{"compound": "ordered Sb₂Se₁.₅S₁.₅", "space_group": "P2/m", "system": "atomically thin sheet, 1 layer", "method": "PET-OMat-S+D3(BJ) (machine-learned potential)", "E_f [eV atom⁻¹]": -0.25}
{"compound": "In₃P₂Sb", "space_group": "P3m1", "system": "bismuth substituting for antimony (BiSb), 1 in 4", "method": "PET-OMat-S (machine-learned potential)", "ΔE_sub [eV]": 0.43}